Compound	Space group	Method	Remark	ΔH_mix relative to Al₅P₂As₃ (C2) and Al₅P₂Sb₃ (C2) [meV per atom]
ordered AlP₀.₄Sb₀.₄As₀.₂	P1	HSE06 hybrid DFT	doubtful: it includes the strain energy of another functional's geometry	9.016